According to PET-OMat-S (machine-learned potential), In2CTe (R3m) has a G_VRH of 18.67 GPa, a VRH-averaged elastic modulus E of 49.07 GPa, a single-crystal elastic constant C11 of 97.16 GPa, a single-crystal elastic constant C12 of 28.29 GPa, a single-crystal elastic constant C13 of 18.99 GPa and a single-crystal elastic constant C33 of 74.46 GPa.